DFT results

NiSrCs2F6 [Fm-3m] | a learned potential, quasi-harmonic to first order, on a structure that the potential relaxed and DFT didn't | thermal expansion along c at 300 K by a learned potential: 15.6 10⁻⁶/K
rock-salt CoO [Fm-3m] | a learned potential, quasi-harmonic to first order, on a structure that the potential relaxed and DFT didn't | thermal expansion along c at 300 K by a learned potential: 10.0 10⁻⁶/K [observed: linear thermal expansion coefficient 15 10⁻⁶/K (298 to 623 K)]
NiS2 [Fd-3m] | a learned potential, quasi-harmonic to first order, on a structure that the potential relaxed and DFT didn't | thermal expansion along c at 300 K by a learned potential: 5.6 10⁻⁶/K
MnSrCs2F6 [Fm-3m] | a learned potential, quasi-harmonic to first order, on a structure that the potential relaxed and DFT didn't | thermal expansion along c at 300 K by a learned potential: 15.0 10⁻⁶/K